DFT results

Crystal, Space group, Theory, Bulk modulus [GPa]
TiRuIrGa, No. 216, DFT-r2SCAN, 249
TaMnRhPt, No. 47, DFT-r2SCAN, 227